| Crystal | Functional | Remark | Bond-breaking enthalpy at 298 K [kJ mol⁻¹] |
|---|---|---|---|
| gas-phase reaction Y(NH2)3 → Y(NH2)2 + NH2 | ωB97M(2)//PBE0-D3(BJ) | not checked against measurements | 402.1 |